DFT results

Crystal & Space group & Case & Theory & Volume strain ε_V [%] \\
\hline
Pb5STe4 & I4/mmm & at 3 GPa & DFT (PBEsol) & -5.536 \\